At the r2SCAN-D4/SMD//B3LYP-D4 level, silicon oxidation by aqueous H2O2 in the cluster approximation (Si-Si bond of Si(SiH3)2(OH)-SiH3) (no further explicit waters, etchant at 1 mol/L, one-step oxidation) (remark: this method missed its lab check; the change with temperature is unreliable; a closed shell was kept, though an open one is lower) shows a log10 of the Eyring rate per bond in s⁻¹ (80 °C, 1 mol/L of etchant) of -0.5.